Calculated properties

a-InZnO (In:Zn = 1:1), O atom (neighbours Zn at 1.87 Å (which has 4 O), Zn at 1.91 Å (4 O), In at 2.00 Å (5 O)), defect-free, melt-quenched sample 1, broadened by 1 eV, energy scale aligned to the experimental peak of ZnO | r²SCAN with a full core hole (remark: not checked against measurements; a learned potential made the glass) | O K-edge absorption intensity at the top of peak 1 of 4 (as a cross section): 0.71 Mb | σ_abs at O K-edge peak 2 of 4: 0.93 Mb | O K-edge XAS peak height (absolute cross section, 3rd of 4 peaks): 0.77 Mb | oxygen K-edge X-ray absorption cross section at peak 4 of 4: 0.48 Mb
the product complex of the gas-phase ligand exchange NbI5 + Zn(C2H5)2 → Nb(C2H5)I4 + Zn(C2H5)I, singlet | ωB97X-D3(BJ) | I–Zn Mayer bond order (shorter extra bond linking the reactants): 0.39 | I–Zn bond length for the longer additional bond between the two reactants: 2.72 angstrom | Mayer BO (I-Zn, longer additional reactant–reactant bond): 0.38 | total Hirshfeld charge of the reactant 1 fragment: -0.05 e
HCHO adsorbed on bare Ru(0001), coverage 0.99 per nm², intact | r²SCAN+rVV10 | min. d(O–Ru), adsorbate O to surface Ru: 2.12 angstrom | min. d(C–Ru), adsorbate C to surface Ru: 2.12 angstrom | largest change in d(C–O) from the free to the adsorbed molecule: 0.207 angstrom | largest change in d(C–H) from the free to the adsorbed molecule: -0.013 angstrom
non-crystalline Ta2O5 with 4.7 surface OH groups per square nanometer, MoCl5 adsorbed on a full inhibitor layer of aniline (bound by aniline + OH* → C6H6N* + H2O; 3.9 per nm²), supercell area of 1.27 nm² | transition-state theory on HSE06-D3(BJ)//r²SCAN+rVV10 (remark: not checked against measurements; its electronic state is in doubt; one patch of a glass that a learned potential made; the adsorbed precursor is ionized, so this holds only at about one per cell; the slab has a lower form; with estimated vibrations) | Arrhenius E_a for molecular desorption at 400 °C: 0.87 eV | common logarithm of k_des in s⁻¹ for the molecularly adsorbed species leaving intact at 250 °C: 8.0 | common logarithm of k_des in s⁻¹ for the molecularly adsorbed species leaving intact at 400 °C: 9.9 | common logarithm of k_des in s⁻¹ for the molecularly adsorbed species leaving intact at 550 °C: 11.1
rearranged form of bare C54-TiSi2(001), after adsorbing 23.0 H per nm², reaction H(g) → H(surface), 1.57 nm² cell | RPBE//r²SCAN+rVV10 (remark: not checked against measurements; a rebuilt layer, which a real surface needn't reach) | mean energy of reaction for building up this coverage from zero: -2.27 eV
gas-phase dissociative electron attachment e⁻ + BH(NEtMe) → B(NEtMe) + H⁻ | B2GP-PLYP-D3(BJ)//ωB97X-D3(BJ) (remark: not checked against measurements) | thermochemical threshold E_th(0 K): 2.50 eV
alpha-quartz SiO2 (P3221), interstitial C, charge +1, spin 1/2, about C1 symmetry, nucleus: Si with 3 O at 1.58 Å and 1 C at 1.97 Å, 2.69 Å from the atom with the most spin | PBEsol on HSE06 geometries (remark: a lower, rearranged state exists) | atomic spin population (Voronoi partitioning): 0.092 electrons
amorphous In-Zn oxide (In:Zn = 1:5), Zn atom (with a share of the trapped electrons; neighbours O at 1.91, 2.02 and 2.07 Å; nearest metal Zn at 2.58 Å; 1.79 Å from the defect) at an O vacancy (charge 0; the missing O was bonded to 1 In and 3 Zn; nearest metals Zn at 1.7 Å, Zn at 1.8 Å, Zn at 2.1 Å, In at 2.2 Å and Zn at 2.9 Å) | HSE06 on r²SCAN geometries (remark: such values missed their lab check; a learned potential made the glass; it may ionize in a larger cell) | C_Q (e²qQ/h) of ⁶⁷Zn: -17.4 MHz | electric-field-gradient (EFG) asymmetry η: 0.56
aniline adsorbed on Si(100)-(2×1), with one Cl on each dimer atom, non-dissociative adsorption, θ = 0.85 nm⁻² | CCSD(T)-corrected RPA+rSE//r²SCAN+rVV10 (remark: not checked against measurements) | adsorption energy (negative if bound): -0.38 eV
polar orthorhombic (Pca21) Hf0.5Zr0.5O2 with La on 6.25% of the cation sites and compensating vacancies on 1.56% of the O sites, (111) film at +2% biaxial strain, one quasi-random Hf15Zr15La2O63 cell, lowest unconstrained path found for polarization reversal in 32 formula units | LDA (remark: not checked against measurements) | transition-state energy for polarization switching, relative to the initial polar state: 14.3 meV per formula unit
bare Co(0001) surface, surface Co atom (bonded to H and 9 Co, and to Si of the adsorbate; 0.1 Å above the adsorbate-free surface's top heavy atom; one of 3 alike) beside reacted SiH4 (split into SiH3 (on Co) and H (on Co)), 1.19 nm⁻² coverage | r²SCAN+rVV10 (remark: other products may be lower) | bonded Co–H distance: 1.63 angstrom | minimum bond distance r_min(Co–Co): 2.42 angstrom | max. Co-Co bond distance: 2.59 angstrom | bond length between surface Co and adsorbate Si: 2.25 angstrom
aqueous cleavage of the In-O bond of In(OH)2(H2O)-OSn(OH)3 (a cluster model of an oxide of In, Ga, Zn or Sn, such as IGZO or ITO) by OH⁻, hydrolysis in 1 M etchant with 3 extra explicit solvent waters | ωB97M-V/C-PCM//B3LYP-D4 (remark: this method missed its lab check; the metal has fewer neighbors than in many solids, so may react far more easily than its film; the metal may hold too few waters; ωB97M-V's barriers on metals are below measured ones; forms with a further bridge, which can be much lower, were left out) | ΔG‡ at 25 °C (maximum rise in G from the reactants or any prior minimum): 46.9 kJ mol⁻¹ | log10 of the Eyring rate constant per bond (s⁻¹) at 25 °C and 1 M etchant: 4.6
missing C atom near the interface of SiO2 on the polar faces of 4H-SiC, depth 0.6 Å in 4H-SiC from interface 2, C-face (000-1) 4H-SiC/SiO2, 4-fold Si-coordinated site | HSE06 (remark: one site in one model; one charge is only metastable; this method missed its lab check; includes rebonding) | vertical -1 → -2 trap level referenced to the VBM of 4H-SiC: 3.89 eV | ionic relaxation energy in charge state -2 after a vertical transition from charge state -1: 0.71 eV | vertical -2 → -1 trap level referenced to the VBM of 4H-SiC: 2.49 eV | ionic relaxation energy in charge state -1 after a vertical transition from charge state -2: 0.69 eV | 1D configuration coordinate offset ΔQ, charge states -1/-2: 2.8 amu^½ Å
tetragonal (P42/nmc) HfO2 with N on 3.12% of the anion sites and compensating vacancies on 1.56% of the O sites, stress-free, Hf32O61N2 cell | r²SCAN+rVV10 (remark: the tetragonal cell is distorted, and is tetragonal only on average; the atoms moved further after the cell was relaxed, which leaves some stress) | cell volume normalized per cation site: 32.89 Å³
bare Cu(111), reaction Ru(EtCp)2 → Ru(EtCp)* + EtCp* (Ru(EtCp)2 = bis(ethylcyclopentadienyl)ruthenium) at a full inhibitor layer of hexanethiol (bound by HexSH → C6H13S* + ½ H2; 6.1 per nm²), less one molecule per cell,, 1.48 nm² cell, gas at 10 Pa | transition-state theory on optB88-vdW//r²SCAN+rVV10 (remark: not checked against measurements; from a constrained structure, not a true saddle; the inhibitors move aside, over an unknown barrier; with estimated vibrations) | lg(k/s⁻¹) for the reaction starting from the adsorbed state, 250 °C: -46.3
Ge(100)-(2×1) with H-Ge-Ge-H surface dimers (one H per dimer atom), reaction SiH3Me → SiH2Me* + H* (SiH3Me = methylsilane), supercell area of 1.28 nm² | r²SCAN+rVV10 | d_TS(Si–Ge) of the bond formed in the reaction: 3.56 angstrom | d_TS(H–Ge) of the bond formed in the reaction: 1.88 angstrom | d_TS(Si–H) of the bond cleaved in the reaction: 1.53 angstrom | lower bound for the imaginary normal-mode frequency of the first-order saddle point: 99 1/cm
Ni diffusion within the Σ5 symmetric tilt grain boundary with (310) boundary plane and [001] tilt axis in fcc Ag | PBEsol (remark: the same calculation in r2SCAN missed its lab check) | relative energy of substitutional Ni, referenced to the most stable Ni state there: 0.25 eV | energy of the Ni_Ag–V_Ag pair relative to the most stable Ni state there: 0.82 eV | excess energy of interstitial or interstitialcy Ni over the most favorable Ni state there: 0.00 eV
otherwise H-passivated Si(001)-2×1 surface, reaction SiH2Cl2(g) → SiHCl2* + H* (dissociative adsorption; SiHCl2 goes to the Ge atom and H to the Si atom) at the two atoms of one dimer (bare Si and bare Ge), surface supercell of 2.36 nm² | transition-state theory on RPBE//r²SCAN+rVV10 (remark: r2SCAN+rVV10 missed its lab check on barriers) | base-10 logarithm of the per-site rate (s⁻¹, per free site) of barrier crossing from the gas at 1 Torr and 400 °C: -2.8 | base-10 logarithm of the per-site rate (s⁻¹, per free site) of barrier crossing from the gas at 1 Torr and 600 °C: -1.8 | base-10 logarithm of the per-site rate (s⁻¹, per free site) of barrier crossing from the gas at 1 Torr and 800 °C: -1.2 | base-10 logarithm of the per-site rate (s⁻¹, per free site) of barrier crossing from the gas at 1 Torr and 1000 °C: -0.7
interstitial Zn in amorphous CaMgSi2O6, +2 charge state, average over supercells | HSE06 on r²SCAN geometries (remark: not checked against measurements; a learned potential made the glass) | migration energy barrier to a distance of 10 Å, referenced to the lowest site: 1.99 eV
elementary step CH3NH* + * → CH2NH* + H* on tetragonal MoSi2(112) with Si termination | harmonic transition-state theory on r²SCAN+rVV10//rev-vdW-DF2 (remark: the same calculation in rev-vdW-DF2 missed its lab check on barriers) | lg(k_fwd/s⁻¹) at 200 °C: -0.7 | lg(k_fwd/s⁻¹) at 300 °C: 1.4 | lg(k_fwd/s⁻¹) at 400 °C: 3.0 | log10 of the site-normalized backward rate constant in s⁻¹ at unit coverages, 300 °C: 3.9
baddeleyite-type hafnium oxide, La_Hf–V_O pair, 0 charge state, spin-1/2, at the O site with 3 Hf neighbors at an average distance of 2.08 Å, near-C1 symmetry | PBEsol on HSE06 geometries | total hafnium spin population: 0.49 electrons | total lanthanum spin population: 0.20 electrons | total oxygen spin population: 0.32 electrons
tantalum disilicide (P6222), dissolved Au, Δμ_i ≤ 0 and vacancy E_f ≥ 0 as the only bounds on the rich limits, no limits from other compounds | RPBE on r²SCAN geometries (remark: the same calculation in r2SCAN missed its lab check; this route is in doubt) | equilibrium activation energy for diffusion by the Ta vacancy mechanism, relative to its most stable site (Ta-rich limit): 10.76 eV | Q (V_Ta mechanism, equilibrium, Si-rich, from the most stable site): 7.43 eV
hydroxylated (0001) slab of wurtzite ZnO (bridging OH: 5.6 nm⁻²), N atom (in C6H18N3Zr; bonded to 2 C and Zr) of the adsorbed product of the step O-H* + Zr(NMe2)4 → O-Zr(NMe2)3* + HNMe2, 0.92 nm⁻² coverage | r²SCAN on r²SCAN+rVV10 geometries (remark: the slab has an unscreened polarization field; the product may have lower forms) | Bader charge on N in the ground state: -1.29 e | Bader charge of N with the core hole (hole charge included): -1.22 e | Bader electron gain ΔN of the adsorbate in response to core ionization (overestimates the transferred charge): 0.24
TiN(100), starting from the clean surface, with 8.4 N per nm² each exchanged for 2 O, reaction N(surface) + 2 H2O(g) → 2 O(surface) + NH3(g) + 1/2 H2(g), cell area 0.71 nm² | RPBE//r²SCAN+rVV10 (remark: not checked against measurements; a rebuilt layer, which a real surface needn't reach) | mean energy of reaction for building up this coverage from zero: -1.94 eV | ΔE_r averaged over the coverage interval starting at 5.6 nm⁻² and ending at this coverage: -2.50 eV